Simulation summary

We ran DFT-PBEsol on BaPb2As2O8 (space group No. 1) and found that its mixing energy relative to Pb3As2O8 and Ba3As2O8 in the C2 structure is 2.322 meV/atom.